{"formula": "monoclinic Y2AlSi2", "sg": "No. 12", "case": "neutral Al-on-Y antisite defect (Al(Y)), 35-atom cell", "xc": "r2SCAN", "mean outward NN displacement Δr around the defect [Å]": -0.006, "maximum host-atom displacement [Å]": 0.086}
{"formula": "PdTa2S3Se3", "case": "P on the Se site (P(Se)) (site 1 of 3) in a sheet, 1 in 9", "xc": "r2SCAN", "energy of substitution [eV]": 1.34}
{"formula": "rhombohedral GeSb2SeTe3", "sg": "No. 160", "xc": "LDA", "remark": "doubtful: the gap is so narrow that the bands may be inverted", "directional harmonic mean hole mass ⟨1/mh*⟩⁻¹ [m₀]": 0.100}
{"formula": "rhombohedral ordered Sc0.5In0.5N", "sg": "No. 166", "case": "(11-20)-oriented surface, 11.5 Å film", "xc": "PBE", "E_vac − E_VBM [eV]": 4.12}
{"formula": "monoclinic W2MoS4Se2", "sg": "No. 8", "xc": "LDA", "remark": "doubtful: it includes the strain energy of another functional's geometry", "ΔHf [eV/atom]": -0.92}
{"formula": "CoRuGeSi", "sg": "P4mm", "xc": "MACE-MPA-0 (machine-learned potential)", "average volume per atom [Å3/atom]": 13.2}
{"formula": "orthorhombic Si3C", "sg": "No. 31", "xc": "PBEsol", "length of lattice vector a [Å]": 3.362, "lattice parameter b [Å]": 5.768, "lattice constant c [Å]": 6.040}
{"formula": "trigonal ordered CdS0.75Se0.25", "sg": "No. 156", "case": "P on the Se site (P(Se)), 11.1% P", "xc": "r2SCAN", "calculated maximum bandgap in the neighbourhood of the Fermi energy [eV]": 1.118, "calculated gap between the highest occupied and lowest unoccupied levels [eV]": 0.000}
{"formula": "ordered ZrNCl0.75I0.125Br0.125", "case": "atomically thin sheet", "xc": "PET-OMAD-S (machine-learned potential)", "mixing energy relative to isostructural Zr4N4Cl3Br and Zr4N4Cl3I sheets [meV per atom]": 0.124}
{"formula": "B1 ZrN", "xc": "LDA", "D(E) averaged from about 0.2 eV below to about 0.2 eV above EF [states/eV per atom]": 0.329, "avg. Fermi velocity vF [10⁵ m/s]": 10.40}
{"formula": "orthorhombic CoFe", "sg": "No. 65", "case": "(1 0 0)-oriented surface, 5.6 Å film", "xc": "WC", "magnetic moment [μB per atom]": 2.27}
{"formula": "rhombohedral ordered GaP0.2As0.8", "sg": "No. 160", "case": "(11-20)-oriented surface, 6.0 Å film", "xc": "revTPSS", "E_vac − E_VBM [eV]": 5.07}